{"compound": "MgO", "space_group": "Fm-3m", "system": "B on Mg's site, charge -1, C4v symmetry, local vibrational mode: the only one, mainly a stretch of O-B", "method": "r2SCAN", "remark": "its lab check passed, but had no case like this", "harmonic vibrational frequency shift on substituting ¹⁰B for the defect's ¹¹B [cm-1]": 27.5, "harmonic isotopic shift on replacing ¹⁶O with ¹⁸O at a site 1.35 Å from the defect's B [cm-1]": -28.6}
{"compound": "Ga-Zn-O in the amorphous phase (Ga:Zn at. ratio 1:2)", "system": "Ga atom (bonded to 4 O; 3.41 Å from the defect) at an O vacancy holding one H (charge +1; as H on metal; the missing O was bonded to 1 Ga and 2 Zn; nearest metals Ga at 1.8 Å, Zn at 1.9 Å, Zn at 2.6 Å, Zn at 3.4 Å and Ga at 3.4 Å)", "method": "LAK on r²SCAN geometries", "remark": "such values missed their lab check; a learned potential made the glass", "⁷¹Ga C_Q [MHz]": -18.3}
{"compound": "the aqueous cleavage of the Si-H bond of Si(SiH3)F2-H (a cluster model of silicon) by OH⁻ with N(CH3)4⁺", "system": "3 further explicit waters, etchant at 1 mol/L, its parts already together, associative path", "method": "r²SCAN-D4/SMD//B3LYP-D4", "remark": "this method missed its lab check; in ωB97M-V/SMD it lies below a neighboring minimum, so is no barrier from that side", "G(TS3, 2 H transfers) − ΣG(isolated reactants) at 25 °C [kJ/mol]": -19.6}
{"compound": "In-Ga-O in the amorphous phase (In:Ga at. ratio 2:1)", "system": "O atom (bonded to 3 Ga; 2.74 Å from the defect) at an O vacancy holding one H (charge -1; as H on metal; the missing O was bonded to 2 In and 2 Ga; nearest metals In at 1.9 Å, Ga at 1.9 Å, Ga at 2.1 Å, In at 2.6 Å and Ga at 3.5 Å)", "method": "HSE06 on r²SCAN geometries", "remark": "such values missed their lab check; a learned potential made the glass; metals trap two of the electrons, and in HSE06 such forms are almost never as stable as charge +1", "electric quadrupole coupling constant C_Q of the O-17 nucleus [MHz]": 5.20}
{"compound": "otherwise clean InSb(110) surface", "system": "reaction C2H5* + H* → C2H6(g) (recombinative desorption) at two top atoms that face each other across a trough (In-C2H5 and Sb-H), 1.80 nm² supercell", "method": "HSE06-D3(BJ)//r²SCAN+rVV10", "remark": "r2SCAN+rVV10 missed its lab check on barriers", "E_a [eV]": 0.86, "reverse reaction barrier relative to the adsorbed product state [eV]": 2.18}
{"compound": "bare Cu(111)", "system": "ordered monolayer of the carboxylic acid C8H8O2 (R-COOH → RCOO* + ½ H2, R = benzyl)", "method": "BEEF-vdW on rev-vdW-DF2 geometries", "remark": "not checked against measurements; a small difference, which magnifies errors", "grafting energy per additional molecule between grafting densities of 3.64 and 4.55 nm⁻² (negative = favourable) [eV]": -0.8, "grafting energy per additional molecule between grafting densities of 4.55 and 5.21 nm⁻² (negative = favourable) [eV]": 4.0}
{"compound": "substitutional F at the O site in low-density amorphous InGaZnO4 (ρ = 5.53 g/cm³)", "system": "O site, original bond lengths 1.90 Å (Ga) and 2.25, 2.25, 2.32 Å (In)", "method": "r2SCAN", "remark": "a learned potential made the glass; not checked against measurements; one site in one model", "Fermi level, counted upwards from the conduction band minimum, at which the ion takes two electrons and parts into a neutral O vacancy and a distant ion (charge +1) [eV]": -0.05}
{"compound": "distorted, bare (100) slab of cubic TaN", "system": "Co atom (bonded to 4 C, and to N and 2 Ta of the surface) of intact adsorbed CoCp2, surface concentration Γ = 0.65 nm⁻²", "method": "r²SCAN ΔSCF on r²SCAN+rVV10 geometries", "remark": "not checked against measurements; the thin slab distorts; the surface is metastable, as it has a lower form; partly dissociated, with a bond stretched by over 18%; the slab is probably too thin, so it may be 0.4 eV off; less sure for a transition metal in a compound", "core-level Co 2p3/2 binding-energy shift (relative to Co bonded to 7 C in gaseous CoCp(CO)2, after adding the adsorbate-free surface's work function) [eV]": -5.21, "initial-state part of the Co 2p3/2 shift (relative to Co bonded to 7 C in gaseous CoCp(CO)2, after adding the adsorbate-free surface's work function) [eV]": -2.04, "final-state (screening) part of the Co 2p3/2 shift (relative to Co bonded to 7 C in gaseous CoCp(CO)2, after adding the adsorbate-free surface's work function) [eV]": -3.17}
{"compound": "amorphous SiO2 on amorphous InGaZnO4 (model 2)", "system": "Ga vacancy with added H (charge 0; 1.3 Å into the amorphous InGaZnO4 from the interface; nearest its centre are O at 0.9 Å, H at 1.1 Å and In at 1.6 Å) in a stack", "method": "PBEsol on HSE06 geometries", "remark": "atoms' shifts narrowly missed their lab check; one small model of the interface; includes a wider rearrangement of the stack; atoms move off their sites", "initial-state Zn 2p core-electron binding energy shift (ΔCEBE) induced by the defect on one atom lying 2.9 Å from its centre, the higher in value of 2 classes at that radius [eV]": 0.03, "defect-induced In 3d core-level binding-energy shift without final-state effects, for an individual atom 3.1 Å from the defect centre [eV]": 0.60, "defect-induced O 1s core-level binding-energy shift without final-state effects, for an individual atom 3.2 Å from the defect centre [eV]": 0.76, "defect-induced Ga 2p core-level binding-energy shift without final-state effects, for an individual atom 3.3 Å from the defect centre [eV]": 0.38, "defect-induced O 1s core-level binding-energy shift without final-state effects, for an individual atom 3.3 Å from the defect centre [eV]": 0.38, "defect-induced O 1s core-level binding-energy shift without final-state effects, for an individual atom 3.4 Å from the defect centre [eV]": 0.23}
{"compound": "wurtzite AlN", "space_group": "P63mc", "system": "Li on Al's site next to S on N's site, charge -1, atom: Li with 3 N at 1.96 to 1.98 Å and 1 S at 2.18 Å, part of the defect", "method": "PBEsol ΔSCF on r²SCAN geometries", "remark": "such values missed their lab check, which had only other elements", "ΔE_B(Li 1s) relative to Li_Al (q = -2) [eV]": 0.48}
{"compound": "CH3OH* → CH3O* + H* on Rh(211) precovered with 9.4 CO/nm²", "system": "supercell area of 1.07 nm²", "method": "RPBE//rev-vdW-DF2", "remark": "the layer rearranges into a higher form than its reference, and a lower one may exist; the reactant is unbound in this method, so this means little", "reaction barrier measured from the adsorbed reactant [eV]": 1.02}
{"compound": "interstitial H near the interfaces of the Si(110)/SiO2/HfO2 stack", "system": "depth 3.4 Å in Si at interface 1 (top (110) Si face against SiO2), bonded to 2 Si in charge state +1 and to 1 Si in charge state -1", "method": "HSE06", "remark": "one site in one model", "net spin magnetic moment in charge state 0 [μB]": 1, "H–Si bond length, the shortest bond of the H atom, in charge state 0 [Å]": 1.579, "q_IAO(H), charge state 0 [e]": -0.10, "Hirshfeld spin moment of the Si atom carrying the most spin, charge state 0 [μB]": 0.34}
{"compound": "amorphous GeS2", "system": "one CO molecule", "method": "PBE0-D3(BJ) on r²SCAN+rVV10 geometries", "remark": "not checked against measurements; a learned potential made the glass", "median lowest-site insertion energy E_ins (5 cells, free-gas reference, negative = bound) [eV]": -0.28}
{"compound": "clean InAs(111)B-(2×2) surface", "system": "reaction Ga(CH3)3(g) → Ga(CH3)2* + CH3* (dissociative adsorption) at two atoms of one trimer (bare As and bare As), 1.92 nm² supercell", "method": "RPBE//r²SCAN+rVV10", "remark": "r2SCAN+rVV10 missed its lab check on barriers; other bonds change too", "reverse activation barrier E_a(rev) [eV]": 0.74}
{"compound": "bilayer of a-HfO2 on top of a-InGa3Zn2O8", "system": "In atom (bonded to 5 O at 2.05 to 2.26 Å; 2.3 Å from the defect's centre; 1.3 Å into the amorphous InGa3Zn2O8 from the interface) at an O vacancy with added 2 F (charge 0; 0.3 Å into the amorphous HfO2 from the interface) in a stack", "method": "HSE06 ΔSCF", "remark": "atoms' shifts narrowly missed their lab check; one small model of the interface", "In 3d core-electron binding energy shift (ΔCEBE), zeroed at the interior average of the amorphous InGa3Zn2O8 film without the defect [eV]": -0.15}
{"compound": "solid Ga(C13H30N3S)(Me)2 (C13H30N3S has SMILES CC(C)(C)N=S(C)(=NC(C)(C)C)[N-]C(C)(C)C)", "system": "hypothetical molecular crystal isostructural with the Al analogue, space group P21/c, 8 f.u. per primitive cell, ordered approximation to a disordered crystal", "method": "PBE0-D4//rev-vdW-DF2", "remark": "the same calculation in rev-vdW-DF2 missed its lab check on differences between like compounds", "static energy of sublimation ΔE_sub, phonons and molecular vibrations excluded [kJ/mol]": 96.4, "enthalpy of sublimation at 298 K, estimated as the static sublimation energy minus 2RT [kJ/mol]": 91.4, "D4 vdW part of the vibrationless sublimation energy [kJ/mol]": 106.2}
{"compound": "Zr(NMe2)4 adsorbed on α-cristobalite SiO2(101) with 4.9 F per nm²", "system": "coverage 0.61 per nm², reacted: split into ZrC6H18N3F (with F from the surface, on O and Si) and C2H6N (on Si), 1 Zr-N bond opened", "method": "HSE06-D3//r²SCAN+rVV10", "remark": "not checked against measurements; other products may be lower", "reaction energy for chemisorption from the gas, with reaction at the surface (negative = exothermic) [eV]": -1.17}
{"compound": "non-crystalline In–Ga–Zn oxide with [In]:[Ga]:[Zn] = 2:1:3", "system": "H atom (neighbours In at 1.96 Å (which has 5 O), In at 1.96 Å (5 O); nearest O at 2.60 and 2.63 Å) at an O vacancy holding two H (charge 0; as two H on metals; the missing O was bonded to 3 In and 1 Zn; nearest metals In at 2.0 Å, In at 2.1 Å, Zn at 2.5 Å, In at 2.6 Å and Zn at 3.2 Å)", "method": "HSE06 on r²SCAN geometries", "remark": "such values missed their lab check, which had only other elements; a learned potential made the glass", "²H quadrupole coupling constant C_Q [MHz]": 0.058, "asymmetry η_Q of the quadrupole coupling tensor": 0.04}
{"compound": "amorphous Ta3N5", "system": "one N2 molecule, at one cell's lowest site, centred 2.54 Å from the nearest atom of the undisturbed glass, closest contact N to Ta 2.33 Å", "method": "PBE0-D3(BJ) on r²SCAN+rVV10 geometries", "remark": "not checked against measurements; a learned potential made the glass; bonds of the glass change; for the intact gas, which may also react with the glass", "solution energy (relative to the free gas, negative if bound) [eV]": 0.95}
{"compound": "non-crystalline In–Ga–Zn oxide with [In]:[Ga]:[Zn] = 2:3:1", "system": "O atom (bonded to 1 In and 2 Ga; 3.10 Å from the defect) at an O vacancy holding two H (charge +2; as one H on metal and a hydroxyl; the missing O was bonded to 1 In, 2 Ga and 1 Zn; nearest metals Ga at 1.8 Å, Ga at 2.3 Å, In at 2.4 Å, Zn at 2.8 Å and Ga at 3.4 Å)", "method": "r2SCAN", "remark": "not checked against measurements; a learned potential made the glass; without the cell's charged background, about 0.2 eV higher per unit of positive charge; with the core hole its sign may differ", "O 1s BE shift (initial state only) vs. mean O BE of the defect-free film [eV]": -0.06, "initial-state chemical shift of the O 1s XPS binding energy from the same atom's defect-free value [eV]": 0.01}
{"compound": "non-crystalline In–Ga–Zn oxide with [In]:[Ga]:[Zn] = 3:2:1", "system": "O atom (of a hydroxyl; neighbours In at 2.16 Å (which has 6 O), In at 2.30 Å (5 O), In at 2.37 Å (6 O); H at 0.979 Å; 0.98 Å from the defect) at interstitial H (charge +1; as a hydroxyl; nearest metals In at 2.5 Å, In at 2.5 Å, In at 2.6 Å, In at 3.1 Å and Ga at 3.3 Å)", "method": "LAK with a full core hole on r²SCAN geometries", "remark": "such values missed their lab check; a learned potential made the glass", "O K-edge absorption onset shift relative to the same atom without the defect [eV]": 2.13, "O K-edge absorption centroid shift relative to the same atom without the defect [eV]": 1.04}
{"compound": "amorphous Ga2O3", "system": "O atom (bonded to 3 Ga; 3.63 Å from the defect) (the lower in coupling of 2 such) at an O vacancy (charge +2; the missing O was bonded to 3 Ga; nearest metals Ga at 1.7 Å, Ga at 2.1 Å, Ga at 2.8 Å, Ga at 3.1 Å and Ga at 3.6 Å)", "method": "LAK on r²SCAN geometries", "remark": "such values missed their lab check; a learned potential made the glass; includes a lasting rearrangement of the glass", "electric quadrupole coupling constant C_Q of the O-17 nucleus [MHz]": 5.19}
{"compound": "Cl substituted for Al at the metastable coincidence heterointerface between Al-terminated (001)-oriented θ-CuAl2 and N-terminated (0001)-oriented WC-prototype TaN", "system": "substituting on the most open Al site, one solute atom per 1.08 nm², matched at 3:15 surface cells, rotated by 15°, TaN strained by 0.1% and -3.7%", "method": "r2SCAN", "remark": "not checked against measurements; an idealized interface, with no sites tried inside the TaN; the clean interface may be only metastable; may depend strongly on the coverage; a lower structure may exist", "segregation energy relative to a substitutional site in bulk CuAl2 (negative = favorable segregation) [eV]": -0.68}
{"compound": "H⁺ release on reaction of aqueous [Ta(C4H3O6)(OH)3]⁻ with H2O to form [Ta(C4H3O6)(OH)4]²⁻", "system": "ligand, in any protonation state: L-tartrate", "method": "ωB97M-V/SMD//B3LYP-D4 with 12 explicit outer waters", "remark": "this method missed its lab check; the method's mean absolute error on like measurements is 1.6 log units", "negative base-10 logarithm of the acid dissociation constant at 25 °C": 7.8, "Δ_rG⦵(25 °C) [kJ/mol]": 44.8}